DFT results

Q: What does DFT (PBEsol) give for BaHBr2 in Pm?
A: The bulk elastic modulus is 19 GPa.

Q: What does PET-OMAD-S+D3(BJ) (machine-learned potential) give for BaGaAlSeS$_3$ in No. 39?
A: The bulk elastic modulus is 37 GPa.

Q: What does PET-OMat-S (machine-learned potential) give for Ba$_6$Au$_3$Sb$_2$As in No. 71?
A: The bulk elastic modulus is 31 GPa.

Task: estimate the PET-OMAD-S+D3(BJ) (machine-learned potential) result for HfPtS$_3$Se in No. 6 (remark: doubtful: it relaxed to a cell whose proportions differ from the given one's by over 8%).
Answer: bulk elastic modulus 54 GPa